- delafossite copper aluminum oxide (R-3m), substitutional thallium on the aluminum site, 1 in 16: N12 (remark: doubtful: it includes the strain energy of another functional's geometry) energy of substitution 7.92 eV
- Y8Ge5Te (I-4), Sb substituting for Ge (site 1 of 2), 1 in 10: DFT (PBEsol) energy of substitution -0.27 eV
- Ag2Cu3 (P4/nmm), Zn substituting for Ag (13-fold site), 1 in 16: DFT (PBEsol) energy of substitution -0.32 eV
- ordered Hf0.5Ti0.5B2 (I-4m2), substitutional silver on the titanium site, 1 in 9: DFT-LDA (remark: doubtful: it includes the strain energy of another functional's geometry) energy of substitution 6.72 eV
- intermetallic V4Rh4Co (I4/mmm), substitutional copper on the rhodium site, 1 in 12: DFT (PBEsol) energy of substitution 1.01 eV
- Ta4N5 (tantalum nitride) (I4/m), substitutional selenium on the nitrogen site (5-fold site), 1 in 20: MACE-MPA-0 (machine-learned potential) energy of substitution 2.93 eV
- intermetallic Ca3PtZn8 (R-3m), substitutional copper on the zinc site (6-fold site), 1 in 32: PET-OMAD-S (machine-learned potential) energy of substitution 0.07 eV
- Al2ZnNiIr2Zr3 (Cm), substitutional titanium on the zirconium site (site 1 of 2), 1 in 9: PET-OMAD-S (machine-learned potential) energy of substitution 0.42 eV
- USbBi (P4/nmm), substitutional cadmium on the bismuth site, 1 in 8: DFT (PBEsol) energy of substitution 0.29 eV
- intermetallic Ru2NiAgAl6 (C2), substitutional mercury on the aluminum site (site 4 of 6), 1 in 18: HSE06 hybrid DFT (remark: doubtful: it includes the strain energy of another functional's geometry) energy of substitution 2.00 eV
- Al3Ga5N5P3 (P3m1), substitutional silicon on the gallium site (site 4 of 5), 1 in 15: PET-MAD-S 1.6 (machine-learned potential) energy of substitution -0.45 eV
- bridgmanite (MgSiO3) (Pnma), Se substituting for O (4-fold site), 1 in 24: r2SCAN meta-GGA energy of substitution 8.76 eV